gallium arsenide (GaAs), Os-on-Ga substitution, charge 0, spin 1/2, about C3v symmetry, nucleus: As with 4 Ga at 2.45 to 2.46 Å, 6.24 Å from the atom with the most spin, mean of 3 alike
functional: PBEsol on HSE06 geometries
remark: sensitive to the k-mesh; the isotropic part lacks core polarization; in a test radical the isotropic part was over 25% off the all-electron value
isotropic ⁷⁵As hyperfine coupling a: 86.2 MHz
axial ⁷⁵As hyperfine coupling b (A∥ = a + 2b): 5.60 MHz